Computed values

| compound | case | method | remark | result |
|---|---|---|---|---|
| gaseous (SiMe2OMe)2O | name: 1,3-dimethoxytetramethyldisiloxane | G0W0@ωB97X-D3(BJ)//ωB97X-D3(BJ) | not checked against measurements | binding energy of occupied level 21 (counted from the highest, with levels of like energy grouped) 22.1 eV; binding energy of occupied level 22 (counted from the highest, with levels of like energy grouped) 22.3 eV; binding energy of occupied level 23 (counted from the highest, with levels of like energy grouped) 22.9 eV; binding energy of occupied level 24 (counted from the highest, with levels of like energy grouped) 30.1 eV; binding energy of occupied level 25 (counted from the highest, with levels of like energy grouped) 31.2 eV |
| gaseous PhNO2 | name: nitrobenzene | G0W0@ωB97X-D3(BJ)//ωB97X-D3(BJ) | not checked against measurements | binding energy of occupied level 21 (counted from the highest, with levels of like energy grouped) 37.6 eV |